According to r2SCAN, Ag1 Au1 Cs4 F1 (P2$_{1}$/m, #11) has an EFG tensor eigenvalue V$_{zz}$ for Au of -3.80 ×10²¹ V/m², an asymmetry parameter of the electric field gradient at Au of 0.68, a magnitude of the Au quadrupole coupling constant of 50.2 MHz and a highest NQR transition frequency for Au of 27.0 MHz.

According to r2SCAN + spin-orbit coupling, Co1 Ir1 Sc1 (Imma, #74) has a magnetocrystalline anisotropy K of 1.28 MJ/m³, a magneto-crystalline anisotropy energy E$_{MCA}$ of 0.36 meV per magnetic atom, a μ₀H_a of 7.2 T, a hardness parameter κ of 2.83 and a BH_max limit of 40 kJ/m³.

At the r2SCAN+rVV10 shifted to the HSE06 gap level, C$_{16}$H$_{9}$NO$_{2}$S (P-1, #2) shows an Abbe number (ν$_{d}$) of 7.9.

At the r2SCAN level, Sc2NiGe2 (C2/m) shows a spin wave stiffness D of 524 meV Å² and an exchange stiffness coefficient of 1.5 pJ/m.

At the r2SCAN+rVV10 with HSE06 band edges level, Ge on Ga's site in Ba2GaGeN (P21/m) (in the growth that favours it most) (remark: further charges may be stable) shows a defect formation energy E^f for a mid-gap Fermi level of 0.12 eV.

At the r2SCAN level, the 197Au Mössbauer spectrum of Au2 Ga4 Zr3 (C2/m, #12) shows a quadrupole splitting ΔE$_{Q}$ of Au of 1.44 mm/s, an EFG tensor eigenvalue V$_{zz}$ for Au of 13.6 ×10²¹ V/m² and an asymmetry parameter of the electric field gradient at Au of 0.04.

At the r2SCAN+rVV10 level, the CuGaS$_{2}$ (101) (I-42d)/ZnGeP$_{2}$ (101) (I-42d) heterointerface, lattice match 2 (remark: this method missed its lab check) shows a band offset VBM(film) − VBM(substrate) of -0.14 eV and a band offset CBM(film) − CBM(substrate) of -0.25 eV.

At the HSE06 + spin-orbit coupling level, electrons in As4 Sn1 Te7 (P-3m1, #164) shows a Seebeck coefficient (1e+21 cm⁻³ doping, 300 K) of -45 μV K⁻¹.